harmonic transition-state theory on optB88-vdW//rev-vdW-DF2 gives CH3CH2NHCH3* → CH3CHNHCH3* + H* on Ru(10-15) (remark: the same calculation in rev-vdW-DF2 missed its lab check on barriers) a log10(k_1/s⁻¹), forward step, T = 200 °C of 8.6, a log10(k_1/s⁻¹), forward step, T = 300 °C of 9.3, a log10(k_1/s⁻¹), forward step, T = 400 °C of 9.9, a log10 k_b (s⁻¹ per site, unit coverages) at 300 °C of 4.8 and a reactive sticking coefficient at 300 °C (log10) of 0.0. harmonic transition-state theory on optB88-vdW//rev-vdW-DF2 gives the surface reaction MoO2Br2* + Zn* ⟶ MoO2Br* + ZnBr* on the Mo(110) slab (remark: the same calculation in rev-vdW-DF2 missed its lab check on barriers; only an estimate, as no saddle converged) a log10 of the forward rate constant in s⁻¹ at 200 °C, per site at unit coverages of -0.9, a log10 of the forward rate constant in s⁻¹ at 300 °C, per site at unit coverages of 1.5, a log10 of the forward rate constant in s⁻¹ at 400 °C, per site at unit coverages of 3.3 and a log10 k_b (s⁻¹ per site, unit coverages) at 300 °C of 4.2. harmonic transition-state theory on optB88-vdW//rev-vdW-DF2 predicts that dissociation of adsorbed B2 into 2 adsorbed B atoms on Ir(211) (remark: the same calculation in rev-vdW-DF2 missed its lab check on barriers; the saddle has no imaginary mode on a rigid slab; the barrier may be too low, as DFT didn't follow the whole path) has a log10(k_1/s⁻¹), forward step, T = 200 °C of 9.8, a log10(k_1/s⁻¹), forward step, T = 300 °C of 10.3, a log10(k_1/s⁻¹), forward step, T = 400 °C of 10.7 and a log10 k_b (s⁻¹ per site, unit coverages) at 300 °C of 1.3. harmonic transition-state theory on r2SCAN+rVV10//rev-vdW-DF2 gives the reaction Rh(Me-amd)(CO)2* → Rh(CO)2* + Me-amd* on Rh(111) (Me-amd: N,N'-dimethylacetamidinate) (remark: the same calculation in rev-vdW-DF2 missed its lab check on barriers; the slab's lower magnetic state isn't used) a log10(k_1/s⁻¹), forward step, T = 200 °C of 9.4, a log10(k_1/s⁻¹), forward step, T = 300 °C of 9.9, a log10(k_1/s⁻¹), forward step, T = 400 °C of 10.3, a log10 k_b (s⁻¹ per site, unit coverages) at 300 °C of 8.7 and a reactive sticking coefficient at 300 °C (log10) of 0.0. harmonic transition-state theory on optB88-vdW//rev-vdW-DF2 gives the reaction SiCl2N(CH3)2* → SiClN(CH3)2* + Cl* on Si-terminated hexagonal MoSi2(10-11) (remark: the same calculation in rev-vdW-DF2 missed its lab check on barriers) a log10(k_1/s⁻¹), forward step, T = 200 °C of 9.3, a log10(k_1/s⁻¹), forward step, T = 300 °C of 10.0, a log10(k_1/s⁻¹), forward step, T = 400 °C of 10.4 and a log10 k_b (s⁻¹ per site, unit coverages) at 300 °C of 5.3. harmonic transition-state theory on rev-vdW-DF2 gives the reaction Ru(chd)* → Ru(cyclo[CH2CHCHCHCHCH])* + H* on Ru/Si-terminated CsCl-type RuSi(110) (chd: 1,3-cyclohexadiene) (remark: this method missed its lab check on barriers; the barrier may be too low, as DFT didn't follow the whole path) a log10(k_1/s⁻¹), forward step, T = 200 °C of 9.7, a log10(k_1/s⁻¹), forward step, T = 300 °C of 10.3, a log10(k_1/s⁻¹), forward step, T = 400 °C of 10.8 and a log10 k_b (s⁻¹ per site, unit coverages) at 300 °C of 9.6. harmonic transition-state theory on optB88-vdW//rev-vdW-DF2 gives Al(CH3)3* + CuI* -> Al(CH3)3I* + Cu* on Al-terminated θ-CuAl2 (001) (remark: the same calculation in rev-vdW-DF2 missed its lab check on barriers; only an estimate, as no saddle converged; further bonds break past the saddle) a log10 of the forward rate constant in s⁻¹ at 200 °C, per site at unit coverages of 4.4, a log10 of the forward rate constant in s⁻¹ at 300 °C, per site at unit coverages of 5.7 and a log10 of the forward rate constant in s⁻¹ at 400 °C, per site at unit coverages of 6.5. harmonic transition-state theory on r2SCAN+rVV10//rev-vdW-DF2 predicts that Al(CH3)3I* → Al(CH3)2I* + CH3* on Al-terminated Al3Ta(110) (remark: the same calculation in rev-vdW-DF2 missed its lab check on barriers; only an estimate, as no saddle converged) has a log10(k_1/s⁻¹), forward step, T = 200 °C of 7.1, a log10(k_1/s⁻¹), forward step, T = 300 °C of 8.1, a log10(k_1/s⁻¹), forward step, T = 400 °C of 8.8 and a log10 k_b (s⁻¹ per site, unit coverages) at 300 °C of 2.4.